Relaxed structures from a DFT study of Sn(NMe2)4 adsorbed on bare monoclinic HfO2(001)

They can include metastable forms and reference structures, such as a clean host or a free molecule. Learned potentials proposed many of the starting structures, and made any amorphous part.

A slab (8 C, 24 H, 32 Hf, 4 N, 64 O and 1 Sn atoms), relaxed in r2SCAN+rVV10 with the first 24 atoms held:
133
Lattice="10.179 0 0 0 10.3684 0 0 0 34" pbc="T T F"
O 4.043 3.686 5
O 9.132 3.686 5
O 4.043 8.87 5
O 9.132 8.87 5
O 1.29 1.035 5.263
O 6.38 1.035 5.263
O 1.29 6.219 5.263
O 6.38 6.219 5.263
Hf 2.806 4.949 5.895
Hf 7.896 4.949 5.895
Hf 2.806 10.133 5.895
Hf 7.896 10.133 5.895
Hf 0.106 2.399 6.099
Hf 5.196 2.399 6.099
Hf 0.106 7.583 6.099
Hf 5.196 7.583 6.099
O 1.55 3.67 6.667
O 6.64 3.67 6.667
O 1.55 8.854 6.667
O 6.64 8.854 6.667
O 3.633 1.3 6.998
O 8.723 1.3 6.998
O 3.633 6.484 6.998
O 8.723 6.484 6.998
O 3.927 3.969 7.589
O 9.013 3.966 7.593
O 3.933 9.151 7.583
O 9.018 9.152 7.566
O 0.872 1.6 7.996
O 5.963 1.594 8.003
O 0.871 6.78 7.981
O 5.962 6.777 7.979
Hf 2.47 2.809 8.466
Hf 7.553 2.817 8.479
Hf 2.483 7.974 8.459
Hf 7.571 7.977 8.457
Hf 4.76 0.217 8.833
Hf 9.822 0.231 8.806
Hf 4.748 5.421 8.817
Hf 9.841 5.416 8.82
O 1.221 4.151 9.303
O 6.305 4.158 9.309
O 6.324 9.338 9.307
O 1.234 9.363 9.264
O 3.175 1.291 9.744
O 3.188 6.455 9.686
O 8.281 6.464 9.694
O 8.25 1.292 9.752
O 8.723 9.029 10.114
O 3.556 3.807 10.194
O 8.644 3.812 10.201
O 3.621 9.027 10.159
O 0.504 6.201 10.634
O 5.597 6.22 10.638
O 0.398 0.97 10.684
O 5.505 0.97 10.712
Hf 2.055 10.154 11.039
Hf 2.048 4.943 11.09
Hf 7.146 4.952 11.098
Hf 7.201 10.144 11.095
Hf 4.233 2.327 11.51
Hf 9.317 2.32 11.538
Hf 4.478 7.666 11.479
Hf 9.541 7.67 11.453
O 1.052 8.71 11.936
O 0.647 3.687 11.959
O 5.719 3.7 11.957
O 6.1 8.773 11.999
O 2.987 6.439 12.275
O 8.072 6.447 12.281
O 2.616 1.266 12.382
O 7.714 1.27 12.421
O 8.577 9.09 12.746
O 3.473 9.044 12.849
O 3.045 3.886 12.868
O 8.114 3.911 12.855
O 0.24 6.787 13.328
O 4.955 1.543 13.416
O 10.076 1.568 13.377
O 5.354 6.813 13.359
Hf 1.958 7.763 13.699
Hf 7.109 7.842 13.718
Hf 1.392 2.843 13.778
Hf 6.471 2.852 13.779
Hf 9.18 5.349 13.913
Hf 4.122 5.354 13.9
Hf 3.504 0.291 14.142
Hf 8.584 0.371 14.319
O 0.375 4.19 14.757
O 5.418 4.16 14.785
O 1.793 9.426 14.772
O 2.875 6.44 14.902
O 7.991 6.475 14.925
O 7.161 9.424 14.854
O 7.57 1.854 15.028
O 2.322 1.645 15.091
H 0.305 7.722 16.138
N 4.056 10.163 16.166
N 9.719 0.446 16.327
H 10.171 2.543 16.331
H 3.875 8.05 16.254
H 5.551 8.679 16.302
H 4.639 1.826 16.399
H 5.946 0.644 16.551
C 4.52 8.845 16.627
Sn 1.744 10.348 16.68
C 4.896 0.836 16.783
C 9.614 1.814 16.917
H 8.572 2.127 16.939
H 1.417 6.586 16.915
H 8.846 8.926 16.85
H 2.884 2.83 17.108
C 0.773 7.458 17.094
C 8.921 9.939 17.235
H 7.908 10.342 17.324
N 1.508 8.57 17.646
H 4.512 8.803 17.72
H 10.129 7.141 17.756
H 4.753 0.855 17.869
H 10.005 1.816 17.933
C 2.492 2.624 18.101
H 9.367 9.9 18.233
N 2.153 1.226 18.259
H 1.622 3.285 18.259
H 2.868 7.33 18.683
H 3.257 2.915 18.835
C 2.209 8.197 18.852
H 2.827 9.016 19.22
C 1.521 0.994 19.543
H 1.101 10.361 19.61
H 0.709 1.713 19.748
H 1.51 7.917 19.658
H 2.254 1.107 20.356

A slab (8 C, 24 H, 32 Hf, 4 N, 64 O and 1 Sn atoms), relaxed in r2SCAN+rVV10 with the first 24 atoms held:
133
Lattice="10.179 0 0 0 10.3684 0 0 0 34" pbc="T T F"
O 4.043 3.686 5
O 9.132 3.686 5
O 4.043 8.87 5
O 9.132 8.87 5
O 1.29 1.035 5.263
O 6.38 1.035 5.263
O 1.29 6.219 5.263
O 6.38 6.219 5.263
Hf 2.806 4.949 5.895
Hf 7.896 4.949 5.895
Hf 2.806 10.133 5.895
Hf 7.896 10.133 5.895
Hf 0.106 2.399 6.099
Hf 5.196 2.399 6.099
Hf 0.106 7.583 6.099
Hf 5.196 7.583 6.099
O 1.55 3.67 6.667
O 6.64 3.67 6.667
O 1.55 8.854 6.667
O 6.64 8.854 6.667
O 3.633 1.3 6.998
O 8.723 1.3 6.998
O 3.633 6.484 6.998
O 8.723 6.484 6.998
O 3.93 3.971 7.57
O 9.019 3.96 7.601
O 3.923 9.14 7.589
O 9.015 9.162 7.594
O 0.871 1.6 7.989
O 5.965 1.6 7.975
O 0.872 6.779 7.999
O 5.956 6.795 7.997
Hf 2.477 2.805 8.459
Hf 7.559 2.803 8.474
Hf 2.458 8.004 8.478
Hf 7.557 7.997 8.466
Hf 4.764 0.22 8.804
Hf 9.816 0.256 8.824
Hf 4.737 5.42 8.811
Hf 9.848 5.404 8.834
O 1.223 4.143 9.319
O 6.358 4.226 9.25
O 6.32 9.33 9.305
O 1.212 9.373 9.292
O 3.216 1.304 9.703
O 8.265 1.296 9.708
O 3.17 6.486 9.738
O 8.277 6.494 9.737
O 3.622 3.856 10.125
O 8.722 3.866 10.235
O 3.547 9.006 10.202
O 8.664 9.033 10.201
O 5.593 0.989 10.588
O 0.478 1.057 10.682
O 0.439 6.167 10.679
O 5.498 6.155 10.699
Hf 2.088 4.954 11.113
Hf 7.144 4.977 11.079
Hf 2.031 10.12 11.094
Hf 7.147 10.152 11.115
Hf 4.402 2.4 11.389
Hf 9.529 2.481 11.549
Hf 4.225 7.505 11.524
Hf 9.369 7.542 11.464
O 6.114 3.454 11.809
O 0.73 8.816 11.934
O 5.756 8.87 11.961
O 0.943 3.638 12.086
O 2.915 1.225 12.291
O 8.053 1.274 12.327
O 2.699 6.407 12.389
O 7.797 6.486 12.359
O 3.458 3.797 12.75
O 3.08 9.041 12.886
O 8.153 9.127 12.893
O 8.385 3.942 13.021
O 5.331 1.468 13.182
O 10.163 6.742 13.319
O 0.206 1.662 13.449
O 5.014 6.766 13.384
Hf 2.004 2.592 13.747
Hf 6.812 2.716 13.726
Hf 1.492 7.989 13.811
Hf 6.516 8.042 13.769
Hf 4.122 0.111 13.921
Hf 9.1 0.254 14.003
Hf 3.943 5.228 14.24
Hf 8.773 5.652 14.151
O 5.705 4.159 14.457
O 0.331 9.333 14.694
O 5.481 9.342 14.802
O 2.93 1.247 14.928
O 2.122 4.156 14.936
O 7.857 1.437 14.951
O 2.481 6.768 15.032
O 7.538 6.858 14.976
H 9.579 3.46 15.535
H 8.07 4.284 16.066
N 9.832 5.509 16.108
C 9.174 4.199 16.235
H 4.663 7.227 16.431
N 4.086 5.187 16.452
H 0.983 2.471 16.584
H 3.96 3.093 16.705
Sn 1.899 5.463 16.679
H 2.917 8.393 16.679
H 5.596 3.763 16.823
H 5.97 6.08 16.762
C 4.913 6.296 16.944
C 4.545 3.939 17.07
H 8.175 6.431 17.078
H 9.659 7.391 17.064
H 9.261 3.778 17.24
C 9.26 6.382 17.163
H 1.44 9.035 17.414
C 1.332 2.547 17.614
C 2.321 8.395 17.59
H 2.25 1.943 17.674
N 1.539 3.921 18.019
H 4.76 6.46 18.017
N 1.967 7.051 18
H 9.519 5.986 18.147
H 4.45 3.988 18.158
H 0.579 2.056 18.25
H 2.921 8.88 18.374
H 0.414 7.805 19.238
C 2.147 3.957 19.337
C 1.268 7.107 19.264
H 2.921 3.182 19.444
H 2.62 4.919 19.537
H 0.886 6.134 19.566
H 1.405 3.775 20.13
H 1.941 7.461 20.06

A slab (8 C, 24 H, 32 Hf, 4 N, 64 O and 1 Sn atoms), relaxed in r2SCAN+rVV10 with the first 24 atoms held:
133
Lattice="10.179 0 0 0 10.3684 0 0 0 34" pbc="T T F"
O 4.043 3.686 5
O 9.132 3.686 5
O 4.043 8.87 5
O 9.132 8.87 5
O 1.29 1.035 5.263
O 6.38 1.035 5.263
O 1.29 6.219 5.263
O 6.38 6.219 5.263
Hf 2.806 4.949 5.895
Hf 7.896 4.949 5.895
Hf 2.806 10.133 5.895
Hf 7.896 10.133 5.895
Hf 0.106 2.399 6.099
Hf 5.196 2.399 6.099
Hf 0.106 7.583 6.099
Hf 5.196 7.583 6.099
O 1.55 3.67 6.667
O 6.64 3.67 6.667
O 1.55 8.854 6.667
O 6.64 8.854 6.667
O 3.633 1.3 6.998
O 8.723 1.3 6.998
O 3.633 6.484 6.998
O 8.723 6.484 6.998
O 3.926 3.967 7.591
O 9.014 3.968 7.59
O 9.019 9.149 7.567
O 3.931 9.153 7.582
O 0.874 1.595 7.996
O 5.961 1.598 8.002
O 0.871 6.78 7.983
O 5.96 6.778 7.98
Hf 2.469 2.81 8.469
Hf 7.555 2.816 8.475
Hf 2.483 7.974 8.458
Hf 7.571 7.977 8.46
Hf 4.755 0.223 8.83
Hf 9.828 0.224 8.807
Hf 4.751 5.417 8.818
Hf 9.836 5.419 8.821
O 6.302 4.148 9.314
O 1.225 4.161 9.296
O 1.226 9.344 9.281
O 6.33 9.354 9.292
O 3.171 1.293 9.745
O 8.255 1.288 9.748
O 3.196 6.464 9.694
O 8.269 6.453 9.686
O 8.722 9.023 10.123
O 3.557 3.807 10.201
O 8.646 3.81 10.189
O 3.618 9.031 10.154
O 0.498 6.205 10.649
O 5.594 6.212 10.635
O 0.405 0.966 10.678
O 5.501 0.975 10.711
Hf 2.064 10.155 11.049
Hf 2.042 4.936 11.092
Hf 7.152 4.956 11.093
Hf 7.19 10.147 11.086
Hf 4.244 2.334 11.526
Hf 9.31 2.31 11.521
Hf 4.455 7.648 11.461
Hf 9.556 7.688 11.475
O 0.656 3.659 11.932
O 5.715 3.719 11.983
O 1.049 8.74 11.991
O 6.091 8.752 11.952
O 2.971 6.429 12.28
O 8.071 6.465 12.275
O 2.65 1.248 12.391
O 7.691 1.286 12.406
O 8.121 3.925 12.831
O 3.478 9.04 12.847
O 8.562 9.1 12.753
O 3.036 3.873 12.875
O 10.069 1.537 13.348
O 5.33 6.812 13.339
O 4.984 1.551 13.44
O 0.235 6.81 13.373
Hf 1.993 7.749 13.726
Hf 7.057 7.868 13.693
Hf 1.358 2.841 13.765
Hf 6.511 2.848 13.792
Hf 4.139 5.32 13.894
Hf 9.141 5.378 13.916
Hf 3.536 0.288 14.157
Hf 8.567 0.36 14.303
O 0.317 4.178 14.726
O 7.005 9.517 14.743
O 5.453 4.162 14.79
O 2.89 6.393 14.908
O 7.925 6.497 14.91
O 1.987 9.321 14.94
O 2.278 1.608 15.037
O 7.706 1.933 15.04
H 9.781 8.312 15.348
H 4.297 8.307 16.182
N 9.719 10.276 16.198
N 4.072 0.048 16.261
C 9.507 8.804 16.285
H 5.809 1.246 16.466
H 8.459 8.579 16.48
H 4.271 2.125 16.625
H 5.764 9.205 16.603
Sn 1.785 0.111 16.731
H 0.462 2.901 16.74
C 4.683 9.166 16.74
C 4.787 1.19 16.854
H 2.496 7.433 16.906
H 10.111 8.36 17.079
H 7.894 0.254 17.235
H 2.014 3.619 17.175
C 8.956 0.505 17.33
H 9.053 1.586 17.328
C 1.189 2.985 17.546
H 4.451 9.006 17.798
H 4.848 1.088 17.942
C 2.112 7.608 17.907
N 1.622 1.693 18.015
H 1.206 6.987 18.02
N 1.845 9.006 18.162
H 9.313 0.115 18.285
H 0.703 3.537 18.363
H 2.85 7.214 18.622
H 3.339 2.519 18.966
C 2.518 1.808 19.148
H 2.958 0.844 19.404
C 1.16 9.174 19.426
H 0.225 8.587 19.472
H 0.911 10.217 19.61
H 1.968 2.171 20.029
H 1.793 8.824 20.256

A slab (8 C, 24 H, 32 Hf, 4 N, 64 O and 1 Sn atoms), relaxed in r2SCAN+rVV10 with the first 24 atoms held:
133
Lattice="10.179 0 0 0 10.3684 0 0 0 34" pbc="T T F"
O 4.043 3.686 5
O 9.132 3.686 5
O 4.043 8.87 5
O 9.132 8.87 5
O 1.29 1.035 5.263
O 6.38 1.035 5.263
O 1.29 6.219 5.263
O 6.38 6.219 5.263
Hf 2.806 4.949 5.895
Hf 7.896 4.949 5.895
Hf 2.806 10.133 5.895
Hf 7.896 10.133 5.895
Hf 0.106 2.399 6.099
Hf 5.196 2.399 6.099
Hf 0.106 7.583 6.099
Hf 5.196 7.583 6.099
O 1.55 3.67 6.667
O 6.64 3.67 6.667
O 1.55 8.854 6.667
O 6.64 8.854 6.667
O 3.633 1.3 6.998
O 8.723 1.3 6.998
O 3.633 6.484 6.998
O 8.723 6.484 6.998
O 3.927 3.968 7.59
O 9.013 3.965 7.594
O 3.934 9.151 7.583
O 9.018 9.152 7.566
O 0.871 1.599 7.997
O 5.963 1.594 8.003
O 0.872 6.779 7.981
O 5.963 6.777 7.979
Hf 2.47 2.808 8.466
Hf 7.553 2.817 8.479
Hf 2.483 7.973 8.459
Hf 7.571 7.977 8.457
Hf 4.76 0.216 8.833
Hf 9.822 0.23 8.807
Hf 4.748 5.42 8.817
Hf 9.841 5.416 8.82
O 1.22 4.149 9.303
O 6.304 4.156 9.31
O 6.323 9.337 9.308
O 1.234 9.363 9.263
O 3.174 1.29 9.745
O 3.188 6.454 9.686
O 8.282 6.464 9.695
O 8.249 1.291 9.753
O 8.722 9.028 10.115
O 3.555 3.805 10.195
O 8.643 3.811 10.203
O 3.621 9.026 10.159
O 0.503 6.198 10.634
O 5.596 6.219 10.638
O 0.397 0.968 10.686
O 5.505 0.969 10.713
Hf 2.054 10.151 11.04
Hf 2.046 4.94 11.091
Hf 7.143 4.948 11.099
Hf 7.199 10.142 11.096
Hf 4.231 2.324 11.511
Hf 9.316 2.317 11.54
Hf 4.477 7.664 11.479
Hf 9.538 7.665 11.451
O 1.051 8.705 11.933
O 0.645 3.684 11.96
O 5.717 3.697 11.959
O 6.098 8.771 12
O 2.986 6.435 12.274
O 8.069 6.443 12.281
O 2.614 1.263 12.382
O 7.713 1.265 12.424
O 8.576 9.085 12.747
O 3.47 9.04 12.849
O 3.044 3.882 12.867
O 8.112 3.905 12.856
O 0.237 6.78 13.324
O 4.953 1.538 13.417
O 10.075 1.565 13.379
O 5.352 6.81 13.359
Hf 1.955 7.758 13.695
Hf 7.107 7.839 13.719
Hf 1.391 2.839 13.78
Hf 6.47 2.847 13.782
Hf 4.121 5.349 13.899
Hf 9.178 5.344 13.914
Hf 3.499 0.289 14.143
Hf 8.583 0.367 14.321
O 0.374 4.188 14.759
O 5.416 4.155 14.787
O 1.782 9.424 14.763
O 2.873 6.436 14.9
O 7.989 6.471 14.925
O 7.16 9.419 14.856
O 7.569 1.849 15.032
O 2.324 1.644 15.093
H 0.254 7.724 16.094
H 3.868 8.029 16.243
N 4.042 10.144 16.167
N 9.718 0.44 16.331
H 0.029 2.53 16.336
H 5.542 8.662 16.288
H 4.622 1.806 16.415
H 5.931 0.625 16.553
C 4.512 8.824 16.618
Sn 1.734 10.311 16.683
C 4.882 0.813 16.791
H 1.343 6.549 16.845
C 9.631 1.81 16.915
H 8.594 2.142 16.924
H 8.819 8.934 16.867
C 0.719 7.431 17.043
H 2.861 2.785 17.16
C 8.909 9.949 17.245
H 7.902 -0.001 17.332
N 1.482 8.516 17.613
H 10.071 7.12 17.701
H 4.508 8.774 17.712
H 4.742 0.822 17.877
H 10.009 1.808 17.937
C 2.482 2.558 18.154
H 9.355 9.912 18.243
N 2.141 1.158 18.286
H 1.617 3.217 18.338
H 2.834 7.239 18.613
C 2.183 8.106 18.806
H 3.257 2.831 18.884
H 2.81 8.91 19.192
C 1.505 0.901 19.563
H 1.484 7.814 19.607
H 1.097 10.261 19.614
H 0.684 1.607 19.774
H 2.233 1.012 20.38

A slab (8 C, 24 H, 32 Hf, 4 N, 64 O and 1 Sn atoms), relaxed in r2SCAN+rVV10 with the first 24 atoms held:
133
Lattice="10.179 0 0 0 10.3684 0 0 0 34" pbc="T T F"
O 4.043 3.686 5
O 9.132 3.686 5
O 4.043 8.87 5
O 9.132 8.87 5
O 1.29 1.035 5.263
O 6.38 1.035 5.263
O 1.29 6.219 5.263
O 6.38 6.219 5.263
Hf 2.806 4.949 5.895
Hf 7.896 4.949 5.895
Hf 2.806 10.133 5.895
Hf 7.896 10.133 5.895
Hf 0.106 2.399 6.099
Hf 5.196 2.399 6.099
Hf 0.106 7.583 6.099
Hf 5.196 7.583 6.099
O 1.55 3.67 6.667
O 6.64 3.67 6.667
O 1.55 8.854 6.667
O 6.64 8.854 6.667
O 3.633 1.3 6.998
O 8.723 1.3 6.998
O 3.633 6.484 6.998
O 8.723 6.484 6.998
O 9.029 9.156 7.543
O 3.925 3.981 7.606
O 9.025 3.958 7.576
O 3.927 9.145 7.599
O 0.869 1.615 7.989
O 5.957 1.601 8.012
O 0.872 6.787 7.984
O 5.947 6.791 8.008
Hf 7.58 7.981 8.433
Hf 2.466 2.815 8.475
Hf 7.561 2.819 8.469
Hf 2.471 7.987 8.477
Hf 4.756 0.215 8.834
Hf 9.825 0.235 8.797
Hf 4.729 5.434 8.842
Hf 9.868 5.388 8.817
O 1.267 9.407 9.243
O 1.264 4.172 9.302
O 6.33 4.219 9.259
O 6.309 9.317 9.297
O 3.185 1.304 9.75
O 8.253 1.296 9.741
O 3.173 6.479 9.744
O 8.298 6.479 9.704
O 8.703 9.025 10.055
O 3.595 3.836 10.232
O 8.672 3.828 10.16
O 3.609 9.02 10.229
O 0.434 1.001 10.649
O 0.504 6.178 10.616
O 5.496 0.928 10.702
O 5.519 6.18 10.761
Hf 7.132 4.91 11.079
Hf 2.104 5.006 11.147
Hf 7.162 10.088 11.081
Hf 2.062 10.173 11.067
Hf 9.439 7.574 11.351
Hf 4.296 2.341 11.485
Hf 9.362 2.336 11.495
Hf 4.367 7.629 11.586
O 5.927 3.471 11.82
O 0.901 8.732 11.799
O 0.717 3.702 11.917
O 5.963 8.807 12.069
O 7.96 6.415 12.288
O 7.801 1.197 12.386
O 2.681 1.334 12.388
O 2.881 6.498 12.418
O 8.452 9.032 12.603
O 8.222 3.869 12.809
O 3.143 9.215 12.934
O 3.102 3.999 12.956
O 0.13 6.762 13.221
O 10.149 1.616 13.305
O 5.087 1.486 13.409
O 5.203 6.946 13.572
Hf 6.681 2.726 13.737
Hf 1.418 2.918 13.748
Hf 7.07 7.807 13.723
Hf 1.518 8.113 13.719
Hf 9.149 5.332 13.919
Hf 8.803 0.16 14.115
Hf 3.561 0.481 14.135
Hf 4.051 5.458 14.174
O 5.575 4.203 14.438
O 0.386 9.472 14.564
O 0.408 4.259 14.764
O 7.922 6.414 14.935
O 7.349 9.328 14.892
O 7.835 1.731 14.972
O 2.516 1.837 14.999
O 2.672 7.01 14.997
H 5.546 9.927 15.771
N 3.423 9.694 16.124
H 4.661 1.067 16.23
H 3.238 3.56 16.437
H 2.094 4.923 16.429
N 4.166 5.467 16.423
C 4.73 10.337 16.387
H 0.426 7.915 16.518
H 6.271 5.444 16.659
C 3.051 4.571 16.82
H 1.427 9.98 16.78
Sn 3.454 7.511 16.852
H 2.484 0.997 17.047
H 5.473 3.91 16.971
H 6.558 7.495 16.961
C 5.385 4.992 17.097
H 0.146 6.275 17.141
C 2.432 10.278 17.076
C 0.482 7.291 17.412
H 5.051 10.238 17.425
H 2.971 4.498 17.909
C 6.332 7.913 17.942
H 6.734 8.937 17.945
N 1.804 7.307 18.001
H 9.923 7.696 18.119
H 2.622 9.935 18.096
H 5.341 5.227 18.166
N 4.916 7.874 18.25
H 6.903 7.335 18.684
H 1.404 5.569 19.151
C 1.855 6.57 19.245
H 4.966 9.65 19.437
C 4.619 8.602 19.463
H 2.885 6.438 19.586
H 3.55 8.611 19.674
H 1.304 7.097 20.038
H 5.124 8.128 20.319

A slab (32 Hf and 64 O atoms), relaxed in r2SCAN+rVV10 with the first 24 atoms held:
96
Lattice="10.179 0 0 0 10.3684 0 0 0 27" pbc="T T F"
O 4.043 3.686 5
O 9.132 3.686 5
O 4.043 8.87 5
O 9.132 8.87 5
O 1.29 1.035 5.263
O 6.38 1.035 5.263
O 1.29 6.219 5.263
O 6.38 6.219 5.263
Hf 2.806 4.949 5.895
Hf 7.896 4.949 5.895
Hf 2.806 10.133 5.895
Hf 7.896 10.133 5.895
Hf 0.106 2.399 6.099
Hf 5.196 2.399 6.099
Hf 0.106 7.583 6.099
Hf 5.196 7.583 6.099
O 1.55 3.67 6.667
O 6.64 3.67 6.667
O 1.55 8.854 6.667
O 6.64 8.854 6.667
O 3.633 1.3 6.998
O 8.723 1.3 6.998
O 3.633 6.484 6.998
O 8.723 6.484 6.998
O 3.925 3.968 7.596
O 9.014 3.968 7.596
O 3.936 9.153 7.558
O 9.026 9.153 7.558
O 0.874 1.597 7.998
O 5.963 1.597 7.998
O 0.867 6.777 7.987
O 5.957 6.777 7.987
Hf 2.491 7.968 8.444
Hf 7.581 7.968 8.444
Hf 2.467 2.811 8.476
Hf 7.556 2.811 8.476
Hf 4.745 0.222 8.813
Hf 9.834 0.222 8.813
Hf 4.753 5.412 8.83
Hf 9.843 5.412 8.83
O 1.223 4.153 9.312
O 6.312 4.153 9.312
O 1.235 9.345 9.274
O 6.324 9.345 9.274
O 3.178 6.447 9.694
O 8.268 6.447 9.694
O 3.168 1.287 9.752
O 8.257 1.287 9.752
O 3.625 9.009 10.089
O 8.715 9.009 10.089
O 3.562 3.803 10.204
O 8.652 3.803 10.204
O 0.41 0.973 10.694
O 5.499 0.973 10.695
O 0.485 6.196 10.663
O 5.574 6.196 10.663
Hf 2.089 10.118 11.042
Hf 7.179 10.118 11.042
Hf 2.062 4.954 11.102
Hf 7.151 4.954 11.102
Hf 4.26 2.331 11.525
Hf 9.349 2.331 11.525
Hf 4.434 7.669 11.464
Hf 9.523 7.668 11.464
O 0.645 3.683 11.956
O 5.734 3.683 11.956
O 0.97 8.772 11.955
O 6.059 8.773 11.956
O 2.936 6.479 12.289
O 8.025 6.479 12.289
O 2.591 1.283 12.4
O 7.681 1.282 12.4
O 3.394 9.133 12.681
O 8.484 9.132 12.681
O 3.013 3.946 12.865
O 8.102 3.946 12.865
O 4.979 1.562 13.428
O 10.069 1.562 13.428
O 0.171 6.893 13.386
O 5.26 6.894 13.387
Hf 1.946 7.868 13.719
Hf 7.036 7.868 13.719
Hf 1.346 2.933 13.828
Hf 6.435 2.933 13.828
Hf 4.038 5.421 13.944
Hf 9.128 5.42 13.944
Hf 3.337 0.436 14.104
Hf 8.427 0.436 14.104
O 0.302 4.25 14.786
O 5.391 4.251 14.786
O 2.033 9.468 14.839
O 7.124 9.467 14.84
O 2.793 6.503 14.925
O 7.883 6.503 14.925
O 2.521 1.917 15.029
O 7.611 1.917 15.029
